Task: estimate the r²SCAN+SOC result for Cu$_2$ScInS$_3$Te in No. 1 (remark: doubtful: the cell and its end members may not have kept one structure).
Answer: ΔH$_{mix}$ relative to Cu$_2$In$_2$S$_3$Te (C2) and Cu$_2$Sc$_2$S$_3$Te (C2) 33.46 meV/atom